Calculated properties

| formula | symmetry | case | method | average volume per atom [Å³/atom] |
|---|---|---|---|---|
| KAu3S2 | C2/m | +2.25% uniaxial strain along [001] | PBE | 28.3 |